[r2SCAN meta-GGA] TiVCo2Sb2 [P-4m2] (remark: without LO-TO splitting): ω_max(Γ) = 272 1/cm